According to SevenNet-0 (machine-learned potential), PdAsO4 in I41md has a G_H of 53.45 GPa, a Hill Young's modulus E_H of 144.1 GPa, a C11 of 292.7 GPa, a C12 of 7.12 GPa, a C13 of 135.9 GPa and a C33 of 352.9 GPa.
According to MACE-MPA-0 (machine-learned potential), CoCu3In6 in P3m1 has a G_H of 20.75 GPa, a Hill Young's modulus E_H of 56.92 GPa, a C11 of 95.47 GPa, a C12 of 68.11 GPa, a C13 of 51.41 GPa and a C33 of 134.0 GPa.
At the PET-OMat-S (machine-learned potential) level, SnBiSe3 in P21/m shows a G_H of 10.76 GPa, a Hill Young's modulus E_H of 28.24 GPa, a ν_H of 0.312, a longitudinal wave velocity of the polycrystalline aggregate of 2.515 km s⁻¹, a speed of sound (shear waves, polycrystal) of 1.315 km s⁻¹ and an elastic Debye temperature θ_D of 140.8 K.
According to DFT-PBEsol, ordered Hg0.25Zn0.75S in Amm2 has a G_H of 26.95 GPa, a Hill Young's modulus E_H of 71.93 GPa, a ν_H of 0.335, a longitudinal wave velocity of the polycrystalline aggregate of 4.537 km s⁻¹, a speed of sound (shear waves, polycrystal) of 2.262 km s⁻¹ and an elastic Debye temperature θ_D of 275.2 K.
According to PET-OMat-S (machine-learned potential), Rb2AuBi in Cmcm has a G_H of 6.29 GPa, a Hill Young's modulus E_H of 16.47 GPa and a ν_H of 0.310.
At the rev-vdW-DF2 level, LuCl2Br in C2/m shows a G_H of 7.29 GPa, a Hill Young's modulus E_H of 18.75 GPa, a maximum zone-centre phonon frequency ω_max of the modelled cell of 256.6 1/cm and a ν_H of 0.286.
At the DFT-PBEsol level, SrEu3Mg4Bi8 in Amm2 shows a G_H of 22.96 GPa, a Hill Young's modulus E_H of 57.11 GPa, a maximum zone-centre phonon frequency ω_max of the modelled cell of 258.9 1/cm, a largest on-site spin moment of 6.834 μ_B, a EuMgBi2–SrMgBi2 mixing energy (I4/mmm endmembers as reference) of 2.034 meV/atom and a ν_H of 0.243.
At the MACE-MPA-0 (machine-learned potential) level, Ca2PtO4 in Pbam shows a G_H of 50.64 GPa, a Hill Young's modulus E_H of 131.7 GPa, a ν_H of 0.301, a longitudinal wave velocity of the polycrystalline aggregate of 5.330 km s⁻¹, a speed of sound (shear waves, polycrystal) of 2.846 km s⁻¹ and an elastic Debye temperature θ_D of 403.9 K.
At the PET-OMat-S+D3(BJ) (machine-learned potential) level, Al5GaN2P3As in Cm shows a G_H of 52.88 GPa, a Hill Young's modulus E_H of 134.9 GPa, a maximum zone-centre phonon frequency ω_max of the modelled cell of 605.7 1/cm, a Ga6N2P3As–Al6N2P3As mixing energy (Cm endmembers as reference) of 14.68 meV/atom, a ν_H of 0.275 and an empirical-model Hv of 7.985 GPa.
At the MACE-MPA-0 (machine-learned potential) level, YZr4Ru5 in P4/mmm shows a G_H of 74.37 GPa, a Hill Young's modulus E_H of 194.4 GPa, a C11 of 328.5 GPa, a C12 of 91.43 GPa, a C13 of 90.72 GPa and a C33 of 310.0 GPa.
According to SevenNet-l3i5 (machine-learned potential), Ga4Al2N3As2P in R3 has a G_H of 24.72 GPa, a Hill Young's modulus E_H of 66.77 GPa, a C11 of 95.80 GPa, a C12 of 53.01 GPa, a C13 of 56.19 GPa and a C33 of 170.2 GPa.
According to SevenNet-l3i5 (machine-learned potential), Au5Ag4In2 in Pbam has a G_H of 13.33 GPa, a Hill Young's modulus E_H of 38.20 GPa, a ν_H of 0.432, a longitudinal wave velocity of the polycrystalline aggregate of 2.944 km s⁻¹, a speed of sound (shear waves, polycrystal) of 1.016 km s⁻¹ and an elastic Debye temperature θ_D of 128.4 K.
At the DFT-r2SCAN level, CuCdGaS3 in Cm shows a G_H of 27.42 GPa, a Hill Young's modulus E_H of 73.06 GPa, a ν_H of 0.332, a longitudinal wave velocity of the polycrystalline aggregate of 4.884 km s⁻¹, a speed of sound (shear waves, polycrystal) of 2.449 km s⁻¹ and an elastic Debye temperature θ_D of 297.9 K.
At the DFT-PBEsol level, Rb2PdH4 in I4/mmm shows a G_H of 6.66 GPa, a Hill Young's modulus E_H of 17.30 GPa, a C11 of 20.93 GPa, a C12 of 9.68 GPa, a C13 of 9.82 GPa and a C33 of 29.52 GPa.
According to PET-MAD-S 1.6 (machine-learned potential), chalcopyrite ZnSnAs2 has a G_H of 32.68 GPa, a Hill Young's modulus E_H of 82.44 GPa, a C11 of 85.94 GPa, a C12 of 42.12 GPa, a C13 of 43.78 GPa and a C33 of 87.18 GPa. Experiment gives it a Young's modulus of 98 GPa.
According to PET-OMat-S (machine-learned potential), AgCu3 in Imma has a G_H of 35.38 GPa, a Hill Young's modulus E_H of 96.87 GPa, a ν_H of 0.369, a longitudinal wave velocity of the polycrystalline aggregate of 4.280 km s⁻¹, a speed of sound (shear waves, polycrystal) of 1.950 km s⁻¹ and an elastic Debye temperature θ_D of 276.1 K.
According to SevenNet-0 (machine-learned potential), Ti2FeIn in P4/mmm has a G_H of 30.18 GPa, a Hill Young's modulus E_H of 83.91 GPa, a C11 of 188.6 GPa, a C12 of 125.3 GPa, a C13 of 97.57 GPa and a C33 of 147.7 GPa.
At the PET-OMat-S (machine-learned potential) level, Pt3Cu2In in Cmmm shows a G_H of 54.48 GPa, a Hill Young's modulus E_H of 148.1 GPa, a ν_H of 0.359, a longitudinal wave velocity of the polycrystalline aggregate of 4.040 km s⁻¹, a speed of sound (shear waves, polycrystal) of 1.896 km s⁻¹ and an elastic Debye temperature θ_D of 257.1 K.
According to DFT-r2SCAN, Sr4Cu4Bi3Sb in Imm2 has a G_H of 33.11 GPa, a Hill Young's modulus E_H of 80.81 GPa, a SrCuBi–SrCuSb mixing energy (P63/mmc endmembers as reference) of 1.518 meV/atom, a ν_H of 0.220, a longitudinal wave velocity of the polycrystalline aggregate of 3.667 km s⁻¹ and a speed of sound (shear waves, polycrystal) of 2.196 km s⁻¹.
According to PET-OMAD-S+D3(BJ) (machine-learned potential), Rb5H3Cl2 in C2/m has a G_H of 8.94 GPa, a Hill Young's modulus E_H of 22.54 GPa, a ν_H of 0.260, a longitudinal wave velocity of the polycrystalline aggregate of 3.040 km s⁻¹, a speed of sound (shear waves, polycrystal) of 1.731 km s⁻¹ and an elastic Debye temperature θ_D of 188.9 K.
According to PET-MAD-S 1.6 (machine-learned potential), Cd4At7Cl in P1 has a G_H of 3.69 GPa, a Hill Young's modulus E_H of 9.98 GPa, a maximum zone-centre phonon frequency ω_max of the modelled cell of 230.1 1/cm, a CdAt2–CdCl2 mixing energy (I-42d endmembers as reference) of 5.136 meV/atom, a ν_H of 0.351 and a longitudinal wave velocity of the polycrystalline aggregate of 1.596 km s⁻¹.
According to DFT-r2SCAN, La3Sc3As2S in Cm (remark: doubtful: the cells may differ in a second way, such as a distortion that only some of them made, so their differences needn't come from the stated change) has a G_H of 35.04 GPa and a Hill Young's modulus E_H of 88.00 GPa.
At the DFT-PBEsol level, SrPb3O4 in Pm-3m shows a G_H of 43.69 GPa, a Hill Young's modulus E_H of 114.3 GPa, a maximum zone-centre phonon frequency ω_max of the modelled cell of 228.7 1/cm, a ν_H of 0.307, a longitudinal wave velocity of the polycrystalline aggregate of 4.106 km s⁻¹ and a speed of sound (shear waves, polycrystal) of 2.165 km s⁻¹.
At the PET-OMAD-S (machine-learned potential) level, YScRhPt in P4mm shows a G_H of 38.97 GPa, a Hill Young's modulus E_H of 105.8 GPa, a C11 of 160.5 GPa, a C12 of 100.4 GPa, a C13 of 105.0 GPa and a C33 of 177.6 GPa.
According to SevenNet-l3i5 (machine-learned potential), RhPt2B in Pmmn has a G_H of 40.49 GPa, a Hill Young's modulus E_H of 113.7 GPa, a ν_H of 0.404, a longitudinal wave velocity of the polycrystalline aggregate of 4.046 km s⁻¹, a speed of sound (shear waves, polycrystal) of 1.624 km s⁻¹ and an elastic Debye temperature θ_D of 229.3 K.
At the MACE-MPA-0 (machine-learned potential) level, ordered Sr0.5Ca1.5RhAgN in Fmmm shows a G_H of 30.43 GPa, a Hill Young's modulus E_H of 77.93 GPa, a maximum zone-centre phonon frequency ω_max of the modelled cell of 609.8 1/cm, a Ca2RhAgN–Sr2RhAgN mixing energy (P4/mmm endmembers as reference) of 13.33 meV/atom, a ν_H of 0.280 and a longitudinal wave velocity of the polycrystalline aggregate of 4.287 km s⁻¹.
At the MACE-MPA-0 (machine-learned potential) level, BaScSn in P4/nmm shows a G_H of 15.31 GPa, a Hill Young's modulus E_H of 37.23 GPa, a C11 of 46.26 GPa, a C12 of 8.77 GPa, a C13 of 15.56 GPa and a C33 of 27.36 GPa.
At the N12 level, ordered Sr2Si0.5Ge0.5O4 in Cmmm shows a G_H of 83.47 GPa, a Hill Young's modulus E_H of 207.1 GPa, a maximum zone-centre phonon frequency ω_max of the modelled cell of 749.8 1/cm, a Sr2SiO4–Sr2GeO4 mixing energy (I4/mmm endmembers as reference) of -1.047 meV/atom, a ν_H of 0.241 and a longitudinal wave velocity of the polycrystalline aggregate of 6.599 km s⁻¹.
According to PET-MAD-S 1.6 (machine-learned potential), Al4B4N7P in Pm has a G_H of 116.6 GPa, a Hill Young's modulus E_H of 296.5 GPa and a ν_H of 0.272.
At the DFT-PBEsol level, Fe3Co3Ni2 in Fmmm shows a G_H of 98.03 GPa, a Hill Young's modulus E_H of 254.9 GPa, a largest on-site spin moment of 2.596 μ_B, a ν_H of 0.300, a longitudinal wave velocity of the polycrystalline aggregate of 6.194 km s⁻¹ and a speed of sound (shear waves, polycrystal) of 3.309 km s⁻¹.
According to SevenNet-l3i5 (machine-learned potential), Sc3Ta2NbC6 in C2/m has a G_H of 154.5 GPa, a Hill Young's modulus E_H of 373.6 GPa, a ν_H of 0.209, a longitudinal wave velocity of the polycrystalline aggregate of 7.382 km s⁻¹, a speed of sound (shear waves, polycrystal) of 4.478 km s⁻¹ and an elastic Debye temperature θ_D of 645.6 K.
At the PET-OMat-S+D3(BJ) (machine-learned potential) level, Ge6SnSi3C6 in Pm shows a G_H of 100.2 GPa, a Hill Young's modulus E_H of 242.5 GPa, a maximum zone-centre phonon frequency ω_max of the modelled cell of 756.0 1/cm, a Ge3Si2C3–Ge3Sn2C3 mixing energy (Fmm2 endmembers as reference) of 8.523 meV/atom, a ν_H of 0.210 and an empirical-model Hv of 15.13 GPa.